Calculated properties

crystal & symmetry & method & result \\
\hline
Ba2FeSbS5 & Pnma & r²SCAN+rVV10 & average Bader volume of Ba 26.6 Å3; average Bader volume of Fe 11.4 Å3; average Bader volume of Sb 22.5 Å3; average Bader volume of S 30.2 Å3 \\
Ba3Sn2 & P4_32_12 & r2SCAN & average Bader volume of Ba 32.8 Å3; average Bader volume of Sn 51.3 Å3 \\
NdFe4B4 & P42/n & r2SCAN & average Bader volume of Nd 17.4 Å3; average Bader volume of Fe 10.4 Å3; average Bader volume of B 9.7 Å3 \\
TlScGeBr6 & P312 & r²SCAN+rVV10 & average Bader volume of Tl 32.5 Å3; average Bader volume of Sc 10.5 Å3; average Bader volume of Ge 17.3 Å3; average Bader volume of Br 38.6 Å3 \\
Mo3Ru2N & P4132 & r2SCAN & average Bader volume of Mo 13.0 Å3; average Bader volume of Ru 15.4 Å3; average Bader volume of N 8.6 Å3 \\
LiSi2O2(AsO4) & C2/c & r2SCAN & average Bader volume of Li 3.1 Å3; average Bader volume of Si 2.8 Å3; average Bader volume of As 12.9 Å3; average Bader volume of O 14.5 Å3 \\
Sr4P2Te & Fd-3m & r²SCAN+rVV10 & average Bader volume of Sr 23.8 Å3; average Bader volume of P 51.5 Å3; average Bader volume of Te 77.0 Å3 \\
KSrNpCl6 & P-31c & r²SCAN+U & average Bader volume of K 22.7 Å3; average Bader volume of Sr 19.2 Å3; average Bader volume of Np 21.4 Å3; average Bader volume of Cl 38.5 Å3 \\
C6H4N4O3Zn & P2_1/c & r²SCAN+rVV10 & average Bader volume of Zn 10.2 Å3; average Bader volume of C 9.4 Å3; average Bader volume of O 15.1 Å3; average Bader volume of N 12.7 Å3; average Bader volume of H 5.3 Å3 \\
Rb7Th2P6Se21 & P-1 & r²SCAN+rVV10 & average Bader volume of Rb 29.2 Å3; average Bader volume of Th 22.0 Å3; average Bader volume of P 14.7 Å3; average Bader volume of Se 36.0 Å3 \\
C13H10N4O4 & P-1 & r²SCAN+rVV10 & average Bader volume of C 9.9 Å3; average Bader volume of H 5.3 Å3; average Bader volume of O 16.7 Å3; average Bader volume of N 10.6 Å3 \\
Cu3Ga7 & Im-3m & r2SCAN & average Bader volume of Cu 14.1 Å3; average Bader volume of Ga 16.6 Å3 \\
NaLiGeSe3 & Cmcm & r²SCAN+rVV10 & average Bader volume of Na 10.2 Å3; average Bader volume of Li 3.9 Å3; average Bader volume of Ge 15.2 Å3; average Bader volume of Se 36.8 Å3 \\
PdAl2 & Fm-3m & r2SCAN & average Bader volume of Pd 33.8 Å3; average Bader volume of Al 8.8 Å3 \\
Y2Ni6B & R-3m & r2SCAN & average Bader volume of Y 13.0 Å3; average Bader volume of Ni 13.8 Å3; average Bader volume of B 8.6 Å3 \\
SrPtSb & I4_1md & r²SCAN+rVV10 & average Bader volume of Sr 19.1 Å3; average Bader volume of Pt 30.4 Å3; average Bader volume of Sb 29.6 Å3 \\